compound & space group & system & theory & remark & result & measured \\
\hline
Pt5In & Cmmm & - & BEEF-vdW & - & density 18.15 g/cm³; energy above competing phases 4 meV/atom; states at Fermi level 1.12 per eV per atom & - \\
Ag$_{19}$Cu$_{21}$ & P1, no. 1 & (001) slab & r2SCAN meta-GGA & - & surface energy 1.01 J/m² & - \\
BaInP & Pnma, no. 62 & - & HSE06 hybrid DFT & - & calculated least direct gap 0.69 eV; calculated band gap with spin-orbit coupling 0.40 eV & - \\
6H-Ba$_3$CaO$_9$Ru$_2$ & - & - & r2SCAN meta-GGA & - & formation energy -2.38 eV per atom & - \\
Ca2TaMoO6 & P21/c & (110) surface & r2SCAN meta-GGA & - & surface energy 1.47 J/m² & - \\
OZn$_3$Zr$_3$ & Fd-3m, no. 227 & - & r2SCAN+rVV10 & - & bulk modulus 138 GPa & - \\
CuZr$_{63}$ & Im-3m, no. 229 & - & r2SCAN meta-GGA & - & volume 23.0 Å³ per atom & - \\
AlAsSe3 & Cmc21 & - & r2SCAN+rVV10 & - & calculated least direct gap 1.70 eV & - \\
zinc cyanamide & I-42d, no. 122 & - & derived from HSE06, and from the study of self-trapping (r2SCAN, with the carrier's self-interaction removed), with any spin-orbit correction & - & calculated band gap, with any spin-orbit shift, less the depth of the self-trapped hole's level 3.75 eV & - \\
LuFe4B & P6/mmm & (10-10) surface & r2SCAN meta-GGA & - & surface energy 2.26 J/m² & - \\
Hf$_5$RhSb$_2$ & I4/mcm, no. 140 & - & r2SCAN meta-GGA & - & volume 20.7 Å³ per atom & - \\
Ni$_3$Rh$_3$Ti$_2$ & Pmmm, no. 47 & - & r2SCAN meta-GGA & - & formation energy -0.58 eV per atom & - \\
Cu2Ga2SeS3 & C2 & - & r2SCAN meta-GGA & - & density-of-states mass of the electrons 0.16 mₑ; density-of-states mass of the holes 0.87 mₑ; electrons' least distance to the next band, among the states near their edge 1.14 eV; electron mass in the lightest direction 0.16 mₑ; electron mass in the heaviest direction 0.17 mₑ; distance from the electrons' edge to the other spin's 0.00 eV & - \\
La4310 & I4/mmm, no. 139 & - & r2SCAN meta-GGA & - & formation energy -2.68 eV per atom & - \\
Cd$_8$P$_{32}$ReSi$_{16}$Zn$_7$ & C2, no. 5 & - & r2SCAN meta-GGA & - & magnetic moment 0.00 μB per atom & - \\
NiSi$_3$Ti$_3$ & C2/m, no. 12 & (20-1) slab, no spin & r2SCAN meta-GGA & - & surface energy 1.97 J/m² & - \\
Eu2MgGa3 & Cm & - & HSE06 hybrid DFT & the magnetic order is undecided & largest atomic moment 6.97 μB; magnetisation 0.00 T; lead of parallel spins over the best other order -7 meV per magnetic atom & - \\
Ga$_3$Ni$_2$ & P-3m1, no. 164 & - & r2SCAN+rVV10 & - & calculated band gap 0.00 eV & - \\
ZrMoN2 & P63/mmc & - & r2SCAN meta-GGA & - & density 8.13 g/cm³; energy above competing phases 263 meV/atom; cohesive energy 6.24 eV/atom; states at Fermi level 0.23 per eV per atom & - \\
Co$_8$CuZr$_3$ & R3m, no. 160 & - & r2SCAN meta-GGA & - & formation energy -0.16 eV per atom & - \\
Ba16HgMn7I48 & P-1 & - & r2SCAN+U+rVV10, without spin-orbit coupling, at 300 K & - & density-of-states mass of the electrons 6.44 mₑ; density-of-states mass of the holes 5.14 mₑ & - \\
Tm7Ta8VC16 & P-1 & - & GGA-PBEsol & 4f levels left out & calculated band gap 0.00 eV & - \\
calcium sulfate & I4$_1$/amd, no. 141 & - & r2SCAN meta-GGA & - & magnetic moment 0.00 μB per atom & - \\
AgAs$_{16}$Ba$_{12}$Na$_{15}$ & Cm, no. 8 & - & HSE06 hybrid DFT & - & calculated band gap 0.47 eV & - \\
chalcopyrite copper gallium telluride & I-42d, no. 122 & - & HSE06 hybrid DFT & - & calculated band gap 1.32 eV & band gap = 1.18 eV (chalcopyrite) \\
kesterite AgCuSe$_4$SnZn & - & - & r2SCAN meta-GGA & - & volume 24.6 Å³ per atom & - \\
Cl$_3$LiZn & Cmc2$_1$, no. 36 & - & r2SCAN meta-GGA & - & formation energy -1.66 eV per atom & - \\
HfMg$_2$S$_4$ & Pnma, no. 62 & - & HSE06 hybrid DFT & - & calculated least direct gap 3.41 eV & - \\
monoclinic AlNbO4 & C2/m & (001) surface & band alignment in G0W0 (on r2SCAN's bands) & - & ionisation energy by G0W0 8.84 eV; electron affinity by G0W0 at the most stable face 2.91 eV & - \\
Mo$_2$Nb$_2$Ta & Cmcm, no. 63 & (151) slab & r2SCAN meta-GGA & - & surface energy 2.67 J/m² & - \\
Si$_3$Y & I4/mmm, no. 139 & - & revTPSS & - & volume 17.2 Å³ per atom & - \\
Mo$_2$Se$_3$Te & P3m1, no. 156 & (0001) slab & r2SCAN+rVV10 & edges about 0.4 eV deeper on a face of like energy & semilocal electron affinity 4.00 eV; semilocal ionisation energy 4.60 eV & - \\